Simulation summary

| crystal | space group | method | transverse speed of sound in a polycrystal [km/s] | elastic Debye temperature [K] |
|---|---|---|---|---|
| BaFe2Si2N | I4/mmm, tetragonal | DFT (PBEsol) | 2.552 | 345.5 |